RPBE on rescaled r2SCAN geometries run on Cu (space group Fm-3m), substitutional Co-Co pair on Cu sites, 108-site supercell, 4.38 Å apart on lattice sites 4.37 Å apart, 2 shared host neighbours, parallel moments (remark: the same calculation in r2SCAN missed its lab check on indium's pairs in Cu and Ag) finished: binding energy (positive for attraction) = -0.008 eV